| Formula | Space group | Case | Functional | Result |
|---|---|---|---|---|
| BaSn2P2 | R-3m | - | r2SCAN+rVV10 | single-layer electron affinity 3.84 eV; overall nucleus-to-nucleus thickness of the 2D sheet 6.99 Å; monolayer strain on release from the crystal -2.6 %; bulk interlayer spacing 9.08 Å; shortest distance between atoms in adjacent layers 3.34 Å |
| PaOI | R-3m, no. 166 | - | r2SCAN+rVV10 | single-layer electron affinity 3.67 eV; overall nucleus-to-nucleus thickness of the 2D sheet 7.38 Å; monolayer strain on release from the crystal 0.0 %; bulk interlayer spacing 10.82 Å; shortest distance between atoms in adjacent layers 4.14 Å |
| Sn2BaO3 | Pca2_1, no. 29 | - | r2SCAN+rVV10 | single-layer electron affinity 2.97 eV; overall nucleus-to-nucleus thickness of the 2D sheet 6.91 Å; bulk interlayer spacing 8.54 Å; shortest distance between atoms in adjacent layers 3.35 Å |
| Co2CaCl6 | C2/m, no. 12 | - | r2SCAN+U+rVV10 | single-layer electron affinity 4.35 eV; overall nucleus-to-nucleus thickness of the 2D sheet 7.77 Å; bulk interlayer spacing 9.88 Å; shortest distance between atoms in adjacent layers 3.54 Å |
| C12H12CaN2O8 | P2_1/c, no. 14 | - | r2SCAN+rVV10 | single-layer electron affinity 2.96 eV; overall nucleus-to-nucleus thickness of the 2D sheet 6.93 Å; monolayer strain on release from the crystal 0.0 %; bulk interlayer spacing 7.74 Å; shortest distance between atoms in adjacent layers 1.74 Å |
| ThS3 | P2_1/m, no. 11 | - | r2SCAN+rVV10 | single-layer electron affinity 4.06 eV; overall nucleus-to-nucleus thickness of the 2D sheet 6.17 Å; bulk interlayer spacing 9.01 Å; shortest distance between atoms in adjacent layers 3.65 Å |
| RhTaS4 | Pmn2_1, no. 31 | - | r2SCAN+rVV10 | single-layer electron affinity 5.51 eV; overall nucleus-to-nucleus thickness of the 2D sheet 3.20 Å; monolayer strain on release from the crystal 0.0 %; bulk interlayer spacing 5.90 Å; shortest distance between atoms in adjacent layers 3.51 Å |
| P2O3 | P21 | layer: kind 2 of 2 | r2SCAN+rVV10 | single-layer electron affinity 2.32 eV; overall nucleus-to-nucleus thickness of the 2D sheet 1.88 Å; bulk interlayer spacing 3.98 Å; shortest distance between atoms in adjacent layers 3.14 Å |
| CuTeSeCl | P2_1/c, no. 14 | - | r2SCAN+rVV10 | single-layer electron affinity 4.26 eV; overall nucleus-to-nucleus thickness of the 2D sheet 2.83 Å; bulk interlayer spacing 5.20 Å; shortest distance between atoms in adjacent layers 3.22 Å |
| RhSbS4 | C2/m | - | r2SCAN+rVV10 | single-layer electron affinity 4.96 eV; overall nucleus-to-nucleus thickness of the 2D sheet 2.81 Å; monolayer strain on release from the crystal -0.2 %; bulk interlayer spacing 5.67 Å; shortest distance between atoms in adjacent layers 3.60 Å |
| CrYF6 | C2/m, no. 12 | - | r2SCAN+U+rVV10 | single-layer electron affinity 3.93 eV; net moment μ_net of the free-standing layer 3 μB per formula unit; overall nucleus-to-nucleus thickness of the 2D sheet 2.54 Å; bulk interlayer spacing 3.89 Å; shortest distance between atoms in adjacent layers 2.68 Å |
| SnAu2S3 | Cmc2_1, no. 36 | - | r2SCAN+rVV10 | single-layer electron affinity 4.24 eV; overall nucleus-to-nucleus thickness of the 2D sheet 4.18 Å; bulk interlayer spacing 5.75 Å; shortest distance between atoms in adjacent layers 3.48 Å |
| InI3O9 | R-3, no. 148 | - | r2SCAN+rVV10 | single-layer electron affinity 3.06 eV; overall nucleus-to-nucleus thickness of the 2D sheet 3.00 Å; monolayer strain on release from the crystal 0.6 %; bulk interlayer spacing 4.69 Å; shortest distance between atoms in adjacent layers 2.78 Å |
| MoS2 | P-6m2, no. 187 | - | r2SCAN+rVV10 | single-layer electron affinity 4.40 eV; overall nucleus-to-nucleus thickness of the 2D sheet 3.11 Å; monolayer strain on release from the crystal 0.0 %; bulk interlayer spacing 6.41 Å; shortest distance between atoms in adjacent layers 3.61 Å |
| GeTe | Pnma | - | r2SCAN+rVV10 | single-layer electron affinity 3.34 eV; overall nucleus-to-nucleus thickness of the 2D sheet 2.93 Å; bulk interlayer spacing 5.91 Å; shortest distance between atoms in adjacent layers 3.74 Å |
| TaSe2 | P6_3/mmc, no. 194 | - | r2SCAN+rVV10 | single-layer electron affinity 5.38 eV; overall nucleus-to-nucleus thickness of the 2D sheet 3.35 Å; monolayer strain on release from the crystal 0.0 %; bulk interlayer spacing 6.46 Å; shortest distance between atoms in adjacent layers 3.70 Å |